Q: What does PBEsol ΔSCF on r2SCAN+rVV10 geometries give for a surface Ru atom (bonded to H and 9 Ru; level with the adsorbate-free surface's top heavy atom; one of 4 alike) beside reacted H2 (split into 2 × H (on Ru)) on clean (0001) surface of ruthenium (at a coverage of 0.99/nm²) (remark: other products may be lower)?
A: The core-level Ru 3d5/2 binding energy (from the Fermi level, calibrated to one measured line) is 279.69 eV and the core-level Ru 3d5/2 binding-energy shift (relative to the substrate's own line) is -0.30 eV.

Task: estimate the r2SCAN ΔSCF on r2SCAN+rVV10 geometries result for a surface Ru atom (bonded to 6 Al and 4 Ru, and to C of the adsorbate; 0.1 Å above the adsorbate-free surface's top heavy atom) beside intact adsorbed CF3 on pristine RuAl(110) (at a coverage of 1.00/nm²) (remark: its lab check passed, but had no case like this; its calibration, in a metal, may not carry over; at best metastable, as a reacted form is lower).
Answer: core-level Ru 3d5/2 binding energy (from the Fermi level, calibrated to one measured line) 279.01 eV